Formula, Space group, Case, Functional, Remark, E_form [eV/atom]
MgCd2ZnO4, P3m1, -, LDA, doubtful: it includes the strain energy of another functional's geometry, -1.74
PbZn2SeTe2, Imm2, -, PBEsol, -, -0.32
Ga2CS, R-3m, -, RPBE, doubtful: it includes the strain energy of another functional's geometry, 0.38
TaNbN2, Pmm2, -, r²SCAN, -, -1.37
spinel ZnCr2S4, Fd-3m, spins ferromagnetic, PBE, -, -0.76
W4Mo3N7, P-6m2, "P-6m2 ordered phase, 14% dissimilar pairs", PET-OMat-S (machine-learned potential), -, -0.30
IrCoNi2Al4, Pmmm, -, PBEsol, -, -0.69
ScGe2SbS5, P3m1, -, LDA, doubtful: it includes the strain energy of another functional's geometry, -0.80